Simulation summary

clean (10-10) surface of wurtzite ZnO, Mo atom (in ClMoO2; bonded to 2 O and Cl, and to 2 O of the surface) of reacted MoO2Cl2 (split into ClMoO2 (on O and Zn) and Cl (on Zn)), coverage 0.75 per nm²
functional: r2SCAN on r2SCAN+rVV10 geometries
remark: other products may be lower
initial-state Bader charge of Mo (no core hole): 2.65 e

adsorbate-free Ge(100) with buckled Ge-Ge dimers in a p(2×2) arrangement, Mo atom (bonded to O and 4 Cl) of intact adsorbed MoOCl4, coverage 0.78 per nm²
functional: r2SCAN on r2SCAN+rVV10 geometries
remark: at best metastable, as a reacted form is lower; less sure, as electrons probably drifted into a level that the hole pulls down
final-state Bader charge of Mo, including the core-hole charge: 1.68 e
Bader electrons gained by the adsorbate upon core-hole creation (overestimates the charge transfer): 0.58

molybdenite (molybdenum disulfide) in #194, chlorine on the sulfur site next to carbon on the sulfur site, 2H polytype, at the measured lattice, charge +1, atom: Mo with 1 C at 2.01 Å, 4 S at 2.40 to 2.41 Å and 1 Cl at 2.52 Å, 2.0 Å from the defect
functional: r2SCAN
ground-state partial charge on molybdenum from Bader analysis: 1.33 e
change in Mo Bader charge relative to the perfect crystal: 0.07 e

Ta4N3 in I4/mmm, Mo migration by the interstitial mechanism, vacancy-ordered rock-salt structure
functional: r2SCAN
Bader charge on Mo at the saddle point: 0.03 e
magnetic moment of Mo at the transition state: 0 μ_B
relaxation volume at the saddle point: 25.5 Å3
minimum Mo-N distance at the transition state: 2.08 Å
minimum Mo-Ta distance at the transition state: 2.26 Å

ruthenium monosilicide in #221, molybdenum diffusion via vacancies, on Ru's site, paired with a vacancy of Ru
functional: r2SCAN
Bader charge on Mo at the saddle point: 0.05 e
magnetic moment of Mo at the transition state: 0 μ_B
relaxation volume at the saddle point: 4.6 Å3
minimum Mo-Si distance at the transition state: 2.49 Å
minimum Mo-Ru distance at the transition state: 2.94 Å

clean Mo(110), surface Mo atom (bonded to 10 Mo, and to Br of the adsorbate; level with the adsorbate-free surface's top heavy atom; one of 4 alike) beside reacted TiBr4 (split into Br2Ti (on Mo) and 2 × Br (on Mo)), coverage 0.89 per nm²
functional: r2SCAN on r2SCAN+rVV10 geometries
remark: other products may be lower
initial-state Bader charge of Mo (no core hole): 0.10 e
final-state Bader charge of Mo, including the core-hole charge: -0.34 e

nickel disilicide in #225, molybdenum diffusion via vacancies, on Ni's site, paired with a vacancy of Ni
functional: r2SCAN
Bader charge on Mo at the saddle point: 0.17 e
magnetic moment of Mo at the transition state: 0 μ_B
relaxation volume at the saddle point: 7.0 Å3
minimum Mo-Si distance at the transition state: 2.41 Å
minimum Mo-Ni distance at the transition state: 2.59 Å

surface-hydroxylated bixbyite-structured In2O3(111) bearing 3.4 bridge-bonded OH per nm², Mo atom (in F5Mo; bonded to 5 F, and to O of the surface) of reacted MoF6 (split into F5MoO (with O from the slab, on In) and F (on In)), coverage 0.56 per nm²
functional: r2SCAN on r2SCAN+rVV10 geometries
remark: other products may be lower
initial-state Bader charge of Mo (no core hole): 3.03 e